Compound & Symmetry & Method & Change in cohesive energy on going from DFT to auxiliary-field QMC [eV per atom] \\
\hline
hexagonal magnesium boron nitride & - & AFQMC on cohesion (against r2SCAN) & -0.12 \\
MgBeAlNbN4 & No. 7 & AFQMC on cohesion (against r2SCAN) & 0.03 \\
cristobalite-type phosphorus oxynitride & No. 24 & AFQMC on cohesion (against r2SCAN) & -0.02 \\
LiMoAsS & R3m & AFQMC on cohesion (against r2SCAN+rVV10) & 0.21 \\
magnesium zirconate & No. 161 & AFQMC on cohesion (against r2SCAN) & 0.05 \\
LiBe4P3 & I4mm & AFQMC on cohesion (against r2SCAN) & -0.07 \\
calcium zirconium borate & No. 148 & AFQMC on cohesion (against r2SCAN) & -0.03 \\
MgBe(SeO4)2 & P-4 & AFQMC on cohesion (against r2SCAN) & -0.03 \\
BiAl(BO3)2 & No. 5 & AFQMC on cohesion (against r2SCAN) & -0.05 \\
Ag2BiIO6 & No. 12 & AFQMC on cohesion (against r2SCAN+rVV10) & -0.18 \\
RaTe3 & P4bm & AFQMC on cohesion (against r2SCAN+rVV10) & -0.17 \\
MgBe6C2N2 & R-3m & AFQMC on cohesion (against r2SCAN) & -0.24 \\
Be3WMo2N6 & No. 8 & AFQMC on cohesion (against r2SCAN) & 0.17 \\
LiMgMoN3 & No. 9 & AFQMC on cohesion (against r2SCAN) & 0.07 \\
CaScCCl & P63mc & AFQMC on cohesion (against r2SCAN) & -0.16 \\
P2ON2F2 & No. 43 & AFQMC on cohesion (against r2SCAN) & -0.03 \\
BaCd2(AsO4)2 & R-3 & AFQMC on cohesion (against r2SCAN) & 0.01 \\
Mg2Al4ZrSiN8 & P1 & AFQMC on cohesion (against r2SCAN) & 0.03 \\
B4 zinc oxide & - & AFQMC on cohesion (against r2SCAN) & 0.01 \\
AgGeBr3 & No. 1 & AFQMC on cohesion (against r2SCAN+rVV10) & -0.07 \\
K3Ag3P2 & No. 166 & AFQMC on cohesion (against r2SCAN+rVV10) & -0.19 \\
AgSbO3 & C2/m & AFQMC on cohesion (against r2SCAN) & -0.03 \\
phosphorus triiodide & No. 173 & AFQMC on cohesion (against r2SCAN) & 0.17 \\
Ca3SbP & No. 161 & AFQMC on cohesion (against r2SCAN) & -0.13 \\
BeMoN2 & No. 186 & AFQMC on cohesion (against r2SCAN) & 0.19 \\
Zn2GaSbN4 & No. 82 & AFQMC on cohesion (against r2SCAN) & 0.05 \\
SrY2S2F4 & I4/mmm & AFQMC on cohesion (against r2SCAN) & 0.01 \\
Tl2SrAs2O7 & No. 166 & AFQMC on cohesion (against r2SCAN) & 0.03 \\
GaAsSe & No. 6 & AFQMC on cohesion (against r2SCAN) & 0.07 \\
MgScZrN3 & No. 44 & AFQMC on cohesion (against r2SCAN) & 0.05 \\
NaAlTe2 & I-42d & AFQMC on cohesion (against r2SCAN) & 0.05 \\
ordered Hg0.5Zn0.5As2 & No. 5 & AFQMC on cohesion (against r2SCAN+rVV10) & -0.22 \\